Simulation summary

a mean-field microkinetic model on optB88-vdW//rev-vdW-DF2 (worse than guessing on published processes) predicts that thermal ALD of Ir on Ir(111) from Ir(CH2CHCHCH2)Cp, then O2, then NH3 (doses: 10 Pa for 2 s then 100 Pa for 10 s then 100 Pa for 10 s, with 5 s purges) (remark: this model missed its lab check; the model has no sink for the precursor's carbon, so any that stays limits growth; self-limited growth) has a net Ir growth per cycle (300 °C) of 1.8 atoms/nm².

a mean-field microkinetic model on r2SCAN+rVV10//rev-vdW-DF2 (worse than guessing on published processes) gives thermal ALD of IrSi on Si-terminated IrSi(011) (b < a < c) using Ir(Me-amd)(CO)$_{2}$ followed by SiH$_{3}$Cl (doses: 10 Pa for 2 s then 100 Pa for 10 s, with 5 s purges, Me-amd: N,N'-dimethylacetamidinate) (remark: this model missed its lab check; growth from the precursor alone may be false; the precursor already loosens a ligand as it lands; the model has no sink for the precursor's carbon, so any that stays limits growth; some by-products' volatility is assumed; no growth of IrSi; that may be false, as this functional puts deposition too far uphill) a net Ir growth per cycle (100 °C) of 0.00 atoms/nm² and a net Si growth per cycle (100 °C) of 0.00 atoms/nm².